DFT results

Si(110) with a single hydrogen atom chemisorbed on each first-layer silicon atom, etch step (*Si)(*SiH)2SiH → the surface without it + SiH2(g) (SiH2 leaving, with its neighbour's H), in-plane cell area of 1.25 nm² by RPBE//r2SCAN+rVV10 (remark: r2SCAN+rVV10 missed its lab check on desorption; for the first to leave a perfect terrace) => ΔEr (final state: separated products) 4.64 eV
planar-constrained hexagonal h-GaN with 16.7% of the cations replaced by Mg and 16.7% by Sn, unstressed, disorder represented by a single Ga32Mg8Sn8N48 quasirandom cell by HSE06 on r2SCAN+rVV10 geometries (remark: this method missed its lab check) => theoretical E_gap (counting any defect levels) 1.74 eV
bixbyite Y2O3, hafnium atom occupying an yttrium lattice site neighboring a fluorine atom occupying an oxygen lattice site (Hf_Y–F_O), charge -1, spin 1/2, on the Y site with 6 O at a mean 2.28 Å, about C1 symmetry, nucleus: O with 4 Y at 2.22 to 2.30 Å, 4.07 Å from the atom with the most spin by r2SCAN on HSE06 geometries => ¹⁷O quadrupole coupling constant 1.00 MHz, atomic spin population (Voronoi partitioning) 0.069 electrons
aqueous Zr-O scission with HF as the etching species (Zr(OH)3-OZr(OH)3 cluster for ZrO2), 2 additional explicit H₂O, etchant at 1 mol L⁻¹, path starting with binding of the new group at the metal center by LC-ωPBE-D3(BJ)/SMD//B3LYP-D4 (remark: this method missed its lab check; the metal has fewer neighbors than in many solids, so may react far more easily than its film; the metal may hold too few waters; ωB97M-V's barriers on metals are below measured ones; forms with a further bridge, which can be much lower, were left out) => activation free energy at 25 °C (largest rise from the reactants or any earlier minimum) 50.0 kJ mol⁻¹, log10 of the reaction rate per bond in 1/s from the Eyring equation at 25 °C with 1 M etchant 4.0
CH3CH(CH3)OH* dissociating to CH3CH(CH2)OH* + H* on Ir(111) at 2.5 Me-amd/nm², 1.61 nm² cell, Me-amd: N,N'-dimethylacetamidinate by r2SCAN+rVV10//rev-vdW-DF2 (remark: the same calculation in rev-vdW-DF2 missed its lab check on clean surfaces' barriers; it binds differently on the clean surface; the clean surface's cell may differ in width) => change in transition-state energy from the clean surface, with both energies relative to the gas 0.59 eV
(101)-oriented alpha-cristobalite SiO2 with 4.9 Q3 Si-OH surface sites per nm², band of the skeletal bend at CH bonded to two C and Hf (mixed with the bend of CH bonded to two C and Hf; the higher in wavenumber of 2 such; 3 modes per cell) at the reacting site after the step O-Hf(C5H5)2Cl* + H2O → O-Hf(C5H5)2(OH)* + HCl (earlier: HfCp2Cl2 binds at O-H and loses Cl as HCl), simulation cell of 1.6 nm² by rev-vdW-DF2 (remark: such values missed their lab check in r2SCAN+rVV10; the product may have lower forms) => intensity-weighted average harmonic wavenumber 835 cm^-1
non-crystalline In–Ga–Zn oxide with [In]:[Ga]:[Zn] = 3:1:1, O atom (neighbours Zn at 1.94 Å (which has 4 O), In at 2.13 Å (4 O), In at 2.13 Å (5 O); 3.48 Å from the defect) at an O vacancy holding one H (charge 0; as H on metal; the missing O was bonded to 2 In and 1 Zn; nearest metals In at 1.9 Å, Zn at 2.0 Å, In at 2.5 Å, Ga at 3.3 Å and In at 3.5 Å) by HSE06 on r2SCAN geometries (remark: not checked against measurements; a learned potential made the glass; it may ionize in a larger cell; this form is never the stable one in HSE06) => oxygen-17 isotropic hyperfine coupling (HFC) -26.9 MHz, principal ¹⁷O HFCC (smallest in magnitude) -19.6 MHz, intermediate-magnitude ¹⁷O A-tensor principal component -19.9 MHz, largest-magnitude principal component of the oxygen-17 hyperfine interaction -41.3 MHz
the reaction AlH(Me-amd)* → Al(Me-amd)* + H* on Cu(111), Me-amd: N,N'-dimethylacetamidinate by rev-vdW-DF2 (remark: this method puts whole depositions too far uphill) => energy change of the surface reaction, each species adsorbed on its own -0.08 eV